DFT results

Compound & Symmetry & Theory & Ag-site V$_{zz}$ [×10²¹ V/m²] & (V$_{xx}$ − V$_{yy}$)/V$_{zz}$ at the Ag site \\
\hline
Rb3AgGe4 & Pmmn & r²SCAN & -19.5 & 0.09 \\